| Formula | Space group | Method | Result |
|---|---|---|---|
| Zr<sub>2</sub>AuAl | P4/mmm | r²SCAN | elastic constant C<sub>11</sub> 138 GPa; elastic constant C<sub>12</sub> 114 GPa; elastic constant C<sub>13</sub> 104 GPa; elastic constant C<sub>33</sub> 184 GPa; elastic constant C<sub>44</sub> 88.2 GPa; elastic constant C<sub>66</sub> 45.8 GPa |
| V<sub>3</sub>O<sub>7</sub> | C2/c | r2SCAN+U | elastic constant C<sub>11</sub> 121 GPa; elastic constant C<sub>12</sub> 43.8 GPa; elastic constant C<sub>13</sub> 37.6 GPa; elastic constant C<sub>22</sub> 281 GPa; elastic constant C<sub>23</sub> 62.8 GPa; elastic constant C<sub>33</sub> 142 GPa |
| GeP<sub>4</sub> | P2<sub>1</sub>/c | r²SCAN | elastic constant C<sub>46</sub> 10.1 GPa |
| AgTi4S8 | R-3m | r²SCAN | elastic constant C<sub>11</sub> 139 GPa; elastic constant C<sub>12</sub> 34.8 GPa; elastic constant C<sub>13</sub> 19.5 GPa; elastic constant C<sub>33</sub> 45.0 GPa; elastic constant C<sub>44</sub> 2.2 GPa; elastic constant C<sub>14</sub> -1.3 GPa |
| LuCu<sub>6</sub>O<sub>8</sub> | Fm-3m | r²SCAN | elastic constant C<sub>11</sub> 200 GPa; elastic constant C<sub>12</sub> 121 GPa; elastic constant C<sub>44</sub> 49.0 GPa |
| Fe(SeO<sub>4</sub>)F | P-1 | r2SCAN+U | elastic constant C<sub>45</sub> -11.5 GPa; elastic constant C<sub>46</sub> -6.9 GPa; elastic constant C<sub>56</sub> 4.9 GPa |
| LaFeO<sub>2</sub>(O<sub>2</sub>) | P-1 | r2SCAN+U | elastic constant C<sub>44</sub> 48.7 GPa; elastic constant C<sub>55</sub> 62.1 GPa; elastic constant C<sub>66</sub> 35.4 GPa; elastic constant C<sub>14</sub> -11.8 GPa; elastic constant C<sub>15</sub> 1.2 GPa; elastic constant C<sub>16</sub> -18.3 GPa |
| LaAg(SO<sub>4</sub>)<sub>2</sub> | P-1 | r²SCAN | elastic constant C<sub>11</sub> 165 GPa; elastic constant C<sub>12</sub> 53.7 GPa; elastic constant C<sub>13</sub> 52.8 GPa; elastic constant C<sub>22</sub> 108 GPa; elastic constant C<sub>23</sub> 48.3 GPa; elastic constant C<sub>33</sub> 118 GPa |
| CuNiAsS<sub>2</sub> | Cmc2<sub>1</sub> | r²SCAN | elastic constant C<sub>44</sub> 22.7 GPa; elastic constant C<sub>55</sub> 46.6 GPa; elastic constant C<sub>66</sub> 47.7 GPa |
| ThGeO4 | I41/amd | r²SCAN | elastic constant C<sub>11</sub> 294 GPa; elastic constant C<sub>12</sub> 60.5 GPa; elastic constant C<sub>13</sub> 121 GPa; elastic constant C<sub>33</sub> 348 GPa; elastic constant C<sub>44</sub> 55.3 GPa; elastic constant C<sub>66</sub> 17.6 GPa |
| Sm<sub>2</sub>OS<sub>2</sub> | P2<sub>1</sub>/c | r²SCAN | elastic constant C<sub>11</sub> 144 GPa; elastic constant C<sub>12</sub> 69.7 GPa; elastic constant C<sub>13</sub> 52.7 GPa; elastic constant C<sub>22</sub> 151 GPa; elastic constant C<sub>23</sub> 76.1 GPa; elastic constant C<sub>33</sub> 154 GPa |
| Sr<sub>3</sub>Cu<sub>2</sub>Ge<sub>4</sub> | C2/m | r²SCAN | elastic constant C<sub>44</sub> 41.8 GPa; elastic constant C<sub>55</sub> 45.0 GPa; elastic constant C<sub>66</sub> 38.9 GPa; elastic constant C<sub>15</sub> -7.1 GPa; elastic constant C<sub>25</sub> -10.1 GPa; elastic constant C<sub>35</sub> -14.1 GPa |
| Sc<sub>6</sub>As<sub>5</sub>P | C2/m | r²SCAN | elastic constant C<sub>44</sub> 73.9 GPa; elastic constant C<sub>55</sub> 73.5 GPa; elastic constant C<sub>66</sub> 61.8 GPa; elastic constant C<sub>15</sub> -16.6 GPa; elastic constant C<sub>25</sub> 16.8 GPa; elastic constant C<sub>35</sub> 0.1 GPa |
| Y<sub>2</sub>IrGe<sub>2</sub> | C2/m | r²SCAN | elastic constant C<sub>11</sub> 183 GPa; elastic constant C<sub>12</sub> 67.7 GPa; elastic constant C<sub>13</sub> 56.3 GPa; elastic constant C<sub>22</sub> 198 GPa; elastic constant C<sub>23</sub> 76.5 GPa; elastic constant C<sub>33</sub> 174 GPa |
| Pd<sub>8</sub>Si<sub>2</sub>Te | C2/m | r²SCAN | elastic constant C<sub>46</sub> 2.6 GPa |
| Sc<sub>3</sub>Au<sub>4</sub>Al<sub>2</sub> | C2/m | r²SCAN | elastic constant C<sub>46</sub> -12.4 GPa |
| MnCr<sub>4</sub>Te<sub>8</sub> | R-3m | r2SCAN+rVV10 | elastic constant C<sub>11</sub> 78.0 GPa; elastic constant C<sub>12</sub> 27.7 GPa; elastic constant C<sub>13</sub> 29.9 GPa; elastic constant C<sub>33</sub> 52.4 GPa; elastic constant C<sub>44</sub> 21.7 GPa; elastic constant C<sub>14</sub> -6.4 GPa |
| α-VTeO4 | P21/c | r2SCAN+U+rVV10 | elastic constant C<sub>46</sub> 2.9 GPa |
| Nb<sub>3</sub>Te<sub>4</sub> | C2/m | r²SCAN | elastic constant C<sub>11</sub> 123 GPa; elastic constant C<sub>12</sub> 36.1 GPa; elastic constant C<sub>13</sub> 31.7 GPa; elastic constant C<sub>22</sub> 119 GPa; elastic constant C<sub>23</sub> 44.8 GPa; elastic constant C<sub>33</sub> 160 GPa |
| C<sub>14</sub>H<sub>18</sub>N<sub>4</sub>O<sub>2</sub>S<sub>2</sub>Si | C2 | r2SCAN+rVV10 | elastic constant C<sub>46</sub> -0.6 GPa |
| Hf<sub>2</sub>Pd<sub>2</sub>Au | Cmcm | r²SCAN | elastic constant C<sub>44</sub> 36.3 GPa; elastic constant C<sub>55</sub> 59.8 GPa; elastic constant C<sub>66</sub> 54.2 GPa |
| Pd<sub>7</sub>GaTe<sub>2</sub> | I4/mmm | r²SCAN | elastic constant C<sub>11</sub> 141 GPa; elastic constant C<sub>12</sub> 125 GPa; elastic constant C<sub>13</sub> 122 GPa; elastic constant C<sub>33</sub> 171 GPa; elastic constant C<sub>44</sub> 61.1 GPa; elastic constant C<sub>66</sub> 36.9 GPa |
| Sr<sub>3</sub>Tc<sub>2</sub>O<sub>7</sub> | I4/mmm | r²SCAN | elastic constant C<sub>11</sub> 308 GPa; elastic constant C<sub>12</sub> 80.7 GPa; elastic constant C<sub>13</sub> 87.6 GPa; elastic constant C<sub>33</sub> 282 GPa; elastic constant C<sub>44</sub> 70.2 GPa; elastic constant C<sub>66</sub> 68.1 GPa |
| HfNiRhSn | F-43m | r²SCAN | elastic constant C<sub>11</sub> 202 GPa; elastic constant C<sub>12</sub> 169 GPa; elastic constant C<sub>44</sub> 64.4 GPa |
| NbNi<sub>2</sub>Zn | Pmmn | r²SCAN | elastic constant C<sub>44</sub> 50.8 GPa; elastic constant C<sub>55</sub> 11.7 GPa; elastic constant C<sub>66</sub> 78.5 GPa |
| KSrVO<sub>4</sub> | P2<sub>1</sub>2<sub>1</sub>2<sub>1</sub> | r²SCAN | elastic constant C<sub>44</sub> 34.5 GPa; elastic constant C<sub>55</sub> 32.5 GPa; elastic constant C<sub>66</sub> 31.3 GPa |
| Hf<sub>2</sub>TiRu<sub>3</sub> | P4/mmm | r²SCAN | elastic constant C<sub>11</sub> 416 GPa; elastic constant C<sub>12</sub> 109 GPa; elastic constant C<sub>13</sub> 115 GPa; elastic constant C<sub>33</sub> 418 GPa; elastic constant C<sub>44</sub> 85.4 GPa; elastic constant C<sub>66</sub> 86.7 GPa |
| BaSiSe3 | C2/m | r2SCAN+rVV10 | elastic constant C<sub>11</sub> 41.1 GPa; elastic constant C<sub>12</sub> 19.8 GPa; elastic constant C<sub>13</sub> 26.4 GPa; elastic constant C<sub>22</sub> 75.4 GPa; elastic constant C<sub>23</sub> 24.6 GPa; elastic constant C<sub>33</sub> 45.7 GPa |
| Mn<sub>3</sub>CrO<sub>6</sub> | P1 | r2SCAN+U | elastic constant C<sub>45</sub> 6.5 GPa; elastic constant C<sub>46</sub> 3.5 GPa; elastic constant C<sub>56</sub> -1.2 GPa |
| Sr2AuGa3 | Pmm2 | r²SCAN | elastic constant C<sub>11</sub> 51.9 GPa; elastic constant C<sub>12</sub> 34.1 GPa; elastic constant C<sub>13</sub> 33.8 GPa; elastic constant C<sub>22</sub> 107 GPa; elastic constant C<sub>23</sub> 32.3 GPa; elastic constant C<sub>33</sub> 113 GPa |
| LaFeSi2 | P21/m | r²SCAN | elastic constant C<sub>44</sub> 70.3 GPa; elastic constant C<sub>55</sub> 69.0 GPa; elastic constant C<sub>66</sub> 61.0 GPa; elastic constant C<sub>15</sub> -11.2 GPa; elastic constant C<sub>25</sub> 16.1 GPa; elastic constant C<sub>35</sub> -17.0 GPa |
| Ca<sub>2</sub>MgIn | Fm-3m | r²SCAN | elastic constant C<sub>11</sub> 45.1 GPa; elastic constant C<sub>12</sub> 26.9 GPa; elastic constant C<sub>44</sub> 38.8 GPa |